First-principles data

We ran PBEsol+D3 on monoclinic GaAl2N2P in P21, monoclinic (uniaxial strain ∥ [100]: +1%) (remark: doubtful) and found that its mean electron mass is 0.23 m_e.
We ran vdW-DF2 on rhombohedral zinc titanium tin oxide Zn2TiSnO6 in R3, rhombohedral (uniaxial [0001] strain of +1.5%, laterally clamped) and found that its mean electron mass is 1.25 m_e.
We ran PBEsol on ZrTi3O8 in Cm (+3% biaxial strain in the (010) plane) and found that its mean electron mass is 0.82 m_e.
When SrGa2Se4 in Cccm (+2.4% biaxial strain in the (010) plane) is calculated with GLLB-SC, the mean electron mass is 0.43 m_e.
We ran PBE+D3(BJ) on monoclinic NbReS2Se2 in Cm, monoclinic (remark: doubtful) and found that its mean electron mass is 0.59 m_e.
When a sheet of Sc2Se2Te (-1.5% biaxial strain in its plane) is calculated with PBE, the mean electron mass is 0.49 m_e.
When tetragonal PbZrO2Se in P4mm, tetragonal ((100) biaxial strain, ε_∥ = +2%, ε_⊥ = 0) is calculated with GLLB-SC, the mean electron mass is 0.55 m_e.
We ran PBE on tetragonal Bi2VAsO8 in I-4, tetragonal ((110) biaxial strain, ε_∥ = +1.6%, ε_⊥ = 0) (remark: doubtful) and found that its mean electron mass is 2.40 m_e.
When tetragonal ordered Ba0.5Ca0.5SnO3 in P4/mmm, tetragonal is calculated with PBEsol, the mean electron mass is 0.14 m_e.
We ran RPBE on rock-salt LiCl in Fm-3m, cubic (at p = 6 GPa) and found that its mean electron mass is 0.42 m_e.
When rhombohedral ScLaInAlO6 in R3, rhombohedral is calculated with LDA, the mean electron mass is 0.45 m_e.
We ran LAK on tetragonal ordered W0.5Mo0.5O3 in P4cc, tetragonal (remark: doubtful) and found that its mean electron mass is 0.30 m_e.